Simulation summary

Q: What does HSE06-D3(BJ)//r2SCAN+rVV10 give for the reaction O-[C3H9Si]* + Ru(EtCp)(NC4H4) → O-Ru(NC4H4)* + [C3H9Si]EtCp (Ru(EtCp)(NC4H4) = (ethylcyclopentadienyl)(pyrrolyl)ruthenium) at a full inhibitor layer of (dimethylamino)trimethylsilane (bound by SiMe3(NMe2) + H* → SiC3H9* + C2H7N; 2.8 per nm²) on a-SiO2 (4.1 OH/nm²) (1.45 nm² supercell) (remark: not checked against measurements; from a constrained structure, not a true saddle; one patch of a glass that a learned potential made; the slab has a lower form)?
A: The transition-state energy (relative to the separated reactants) is 4.15 eV and the activation barrier (from the adsorbed state) is 4.83 eV.

Task: estimate the rev-vdW-DF2//r2SCAN+rVV10 result for tetrakis(dimethylamido)hafnium adsorbed on a full inhibitor layer of phenylphosphonic acid (bound by PhPO3H2 + OH* → PC6H5O3* + H* + H2O; 3.3 per nm²) on amorphous HfO2 with 6.7 OH per nm² (1.19 nm² cell) (remark: not checked against measurements; one patch of a glass that a learned potential made).
Answer: molecular adsorption energy (negative if bound) -0.83 eV

Task: estimate the transition-state theory on optB88-vdW//r2SCAN+rVV10 result for the reaction Ru(EtCp)2 → C14H17Ru* + H* (by C-H scission, on the surface's metal atoms; Ru(EtCp)2 = bis(ethylcyclopentadienyl)ruthenium) on W(110), with half a layer of O in threefold hollows (2×1) (1.13 nm² cell, gas at 10 Pa) (remark: r2SCAN+rVV10 missed its lab check on sticking probabilities).
Answer: Arrhenius activation energy of the reaction from the adsorbed state (250 °C) 0.55 eV, log10 of the rate constant of the reaction from the adsorbed state in s⁻¹ (250 °C) 7.1, log10 of the reverse rate constant in s⁻¹ (250 °C) 5.1 and log10 of the reaction probability per collision (250 °C) -0.7

Q: What does transition-state theory on rev-vdW-DF2//r2SCAN+rVV10 give for the reaction Ir(acac)3 → IrC5H7O2* + C5H7O2* + C5H7O2* (in which further bonds part too; Ir(acac)3 = tris(acetylacetonato)iridium) on bare (100) face of TiN (at a gas pressure of 10 Pa, in a 1.78 nm² simulation cell) (remark: this method missed its lab check on sticking probabilities; a structure isn't fully relaxed; other bonds change too; the adsorbed molecule has a nearly broken bond)?
A: The log10 of the net rate per site in s⁻¹, ignoring competing reactions (150 °C) is 4.1, the log10 of the net rate per site in s⁻¹, ignoring competing reactions (250 °C) is 4.0, the log10 of the net rate per site in s⁻¹, ignoring competing reactions (350 °C) is 4.0 and the log10 of the net rate per site in s⁻¹, ignoring competing reactions (450 °C) is 3.9.

Q: What does transition-state theory on optB88-vdW//r2SCAN+rVV10 give for the reaction [C5HF6O2]* + HfCl4 → Cl* + [C5HF6O2]HfCl3* at a full inhibitor layer of hexafluoroacetylacetone (enol) (bound by Hhfac → C5HO2F6* + ½ H2; 2.7 per nm²) on bare copper(111) (at a gas pressure of 10 Pa, in a 1.48 nm² simulation cell) (remark: not checked against measurements; a higher saddle may lie on the way; a product has no bond to the surface, and might desorb; from a constrained structure, not a true saddle; the top may be a constrained point on the way into the layer; with estimated vibrations)?
A: The log10 of the net rate per site in s⁻¹, ignoring competing reactions (150 °C) is -1.8, the log10 of the net rate per site in s⁻¹, ignoring competing reactions (250 °C) is -1.4 and the log10 of the net rate per site in s⁻¹, ignoring competing reactions (350 °C) is -1.3.

Task: estimate the transition-state theory on r2SCAN+rVV10 result for the reaction Ru(dmpd)* + H2 → RuH* + Hdmpd on AlN(0001), with NH2 on three in four of the top Al atoms and NH3 on the rest, carrying the product of N-H* + Ru(dmpd)2 → N-Ru(dmpd)* + Hdmpd (at a gas pressure of 10 Pa, in a 1.00 nm² simulation cell) (remark: not checked against measurements; the polar slab has an unscreened field; the precursor's own reaction is doubtful; the reference surface relaxed to a lower form; the saddle may be that of another motion).
Answer: Arrhenius activation energy of the reaction from the adsorbed state (250 °C) 1.41 eV, log10 of the prefactor of the reaction from the adsorbed state in s⁻¹ (250 °C) 12.5, log10 of the rate constant of the reaction from the adsorbed state in s⁻¹ (250 °C) -1.0, log10 of the reverse rate constant in s⁻¹ (250 °C) 7.0 and log10 of the forward rate per site in s⁻¹, ignoring the reverse reaction (250 °C) -7.8

Q: What does transition-state theory on r2SCAN+rVV10 give for the reaction [C2H5S]* + Ru(tmm)(CO)3 → [C2H5S]Ru(tmm)(CO)2* + CO (Ru(tmm)(CO)3 = tricarbonyl(trimethylenemethane)ruthenium) at a full inhibitor layer of diethyl sulfide (bound by Et2S → C2H5S* + C2H5*; 2.5 per nm²) on bare ruthenium(0001) (at a gas pressure of 10 Pa, in a 1.57 nm² simulation cell) (remark: not checked against measurements; an unconfirmed saddle; the product can fall back, so it assumes a further step that takes 1 s; the separated products may be too high; with estimated vibrations)?
A: The log10 of the net rate per site in s⁻¹, ignoring competing reactions (150 °C) is -7.9, the log10 of the net rate per site in s⁻¹, ignoring competing reactions (250 °C) is -9.1 and the log10 of the net rate per site in s⁻¹, ignoring competing reactions (350 °C) is -8.9.